Calculated properties

When the Br interstitial in RuSi (Pm-3m) (under 1 bar of Br2, if no compound forms) is calculated with RPBE on rescaled r2SCAN geometries (remark: not checked against measurements; the small cell strains the interstitial, raising its energy), the log10 of the solubility in Br atoms per host atom (100 °C) is -143.5, the log10 of the solubility in Br atoms per host atom (400 °C) is -81.1 and the log10 of the solubility in Br atoms per host atom (800 °C) is -52.2.
When the Br interstitial in TiAlN2 (I41/amd) (Br takes a site of N and pushes that atom out, under 1 bar each of HBr and H2, if no compound forms) is calculated with PBEsol on rescaled r2SCAN geometries (remark: not checked against measurements; the small cell strains the interstitial, raising its energy), the log10 of the solubility in Br atoms per host atom (100 °C) is -139.0, the log10 of the solubility in Br atoms per host atom (400 °C) is -79.4 and the log10 of the solubility in Br atoms per host atom (800 °C) is -51.7.
When interstitial Br in Ta2N (P-31m) (under 1 bar of Br2, if no compound forms) is calculated with DFT-r2SCAN (remark: not checked against measurements; the lowest interstitial has a host atom off its site, which may take a high barrier to reach; in the undisturbed crystal it would dissolve less, bind to vacancies more strongly and perhaps move faster; the small cell strains the interstitial, raising its energy), the log10 of the solubility in Br atoms per host atom (100 °C) is -108.1, the log10 of the solubility in Br atoms per host atom (400 °C) is -62.1 and the log10 of the solubility in Br atoms per host atom (800 °C) is -40.8.